Calculated properties

* NbRhPd2 intermetallic [I4/mmm, no. 139]: r2SCAN interband ε2 averaged over 800–2500 nm 37
* TiNiRhGa intermetallic [I-4m2, no. 119]: r2SCAN interband ε2 averaged over 800–2500 nm 30
* lanthanum magnesium platinum silicide (LaMgPt2Si2) [P-3m1, no. 164]: r2SCAN interband ε2 averaged over 800–2500 nm 22
* ordered Sr0.25Ca0.75Zn2 [R3m, no. 160]: r2SCAN interband ε2 averaged over 800–2500 nm 37
* Sr2Pt5Au5 [Pmmm]: r2SCAN interband ε2 averaged over 800–2500 nm 27
* MgZr5Al3 intermetallic [P6_3/mcm, no. 193]: r2SCAN interband ε2 averaged over 800–2500 nm 27
* ErGa2 intermetallic [P6/mmm, no. 191]: r2SCAN interband ε2 averaged over 800–2500 nm 9.3
* Au6GaSn intermetallic [R-3, no. 148]: r2SCAN interband ε2 averaged over 800–2500 nm 52
* La3Ir2Ga9 intermetallic [Immm, no. 71]: r2SCAN interband ε2 averaged over 800–2500 nm 40
* Y4CuAl3 [P4/mmm]: r2SCAN interband ε2 averaged over 800–2500 nm 27
* Ag3Au4Al intermetallic [P4/mmm, no. 123]: r2SCAN interband ε2 averaged over 800–2500 nm 36
* ordered Mg0.5Zn1.5Pd [C2/m, no. 12]: r2SCAN interband ε2 averaged over 800–2500 nm 49
* nickel platinum sulfide (NiPtS4) [C2/m, no. 12]: r2SCAN+rVV10 interband ε2 averaged over 800–2500 nm 16
* barium lanthanum indium antimonide (Ba2LaIn2Sb4) [C2/m, no. 12]: r2SCAN+rVV10 interband ε2 averaged over 800–2500 nm 8.7
* titanium tin silicide (Ti5Sn3Si) [P6_3/mcm, no. 193]: r2SCAN interband ε2 averaged over 800–2500 nm 30
* rhodium zinc germanide (Rh4ZnGe2) [P4/mmm, no. 123]: r2SCAN interband ε2 averaged over 800–2500 nm 15